First-principles data

InGaSSe2 [Cc] was studied in LDA, where its E_f equals -0.5 eV per atom.
Within r²SCAN, Sc3SeO2 [Immm] is found to have an E_f of -2.4 eV per atom.
Nb5Ru3 [P4/mmm] was studied in HSE06 (remark: doubtful: it includes the strain energy of another functional's geometry), where its E_f equals -0.3 eV per atom.
Within r2SCAN+rVV10, SnGeTe3 [P-31m] is found to have an E_f of -0.2 eV per atom.
Within rev-vdW-DF2, Co₂Al₂PbSi [Imma] is found to have an E_f of -0.1 eV per atom.
BaCaBiF [P4/nmm] was studied in SCAN+rVV10, where its E_f equals -2.2 eV per atom.
GeAl₂ZrO₆ [P3̄m1] was studied in PBEsol, where its E_f equals -2.6 eV per atom.
CaInAlSe₄ [I4̄] was studied in PET-OMat-S (machine-learned potential), where its E_f equals -1.0 eV per atom.
Within r2SCAN+D3(BJ), sodium tellurite [P321] is found to have an E_f of -1.6 eV per atom. Measurements on Na2TeO3 (P21/c) find a formation enthalpy of -1003 kJ/mol.
ScTlTe₃ [Cmc2₁] was studied in SOGGA11 (remark: doubtful: it includes the strain energy of another functional's geometry), where its E_f equals -0.7 eV per atom.
AlGaV₂O₈ [C2/m] was studied in PBEsol, where its E_f equals -2.4 eV per atom.
Fr₂Li₃I₂Br₃ [C2/m] was studied in r²SCAN, where its E_f equals -1.8 eV per atom.
Within LDA, Ca4O3F2 [C2/m] (remark: doubtful: it includes the strain energy of another functional's geometry) is found to have an E_f of -3.6 eV per atom.
Si2CGe [P3m1] was studied in LDA, where its E_f equals 0.4 eV per atom.
YSeH [P6₃/mmc] was studied in r²SCAN, where its E_f equals -1.6 eV per atom.
LiHfRhPb [F-43m] was studied in HSE06, where its E_f equals -0.7 eV per atom.
Ni6SnSb [P-6m2] was studied in SevenNet-l3i5 (machine-learned potential), where its E_f equals -0.2 eV per atom.
TiNi2Si2 [P4/mbm] was studied in LAK (remark: doubtful: it includes the strain energy of another functional's geometry), where its E_f equals -0.4 eV per atom.
yavapaiite-type SrGeP₂O₈ [C2/m] was studied in r²SCAN, where its E_f equals -2.5 eV per atom.
ZnTiIrGa [F4̄3m] was studied in vdW-DF3-opt1, where its E_f equals -0.5 eV per atom.
YScS3 [C2/m] was studied in HSE06+D3(BJ), where its E_f equals -2.3 eV per atom.
NbPt₃ [I4/mmm] was studied in optB88-vdW, where its E_f equals -0.7 eV per atom.
ScCo [Pm-3m] was studied in RPA@PBEsol (remark: doubtful: it includes the strain energy of another functional's geometry), where its E_f equals -0.3 eV per atom.
Within HSE06, Zn3GaAlO6 [R3m] is found to have an E_f of -1.9 eV per atom.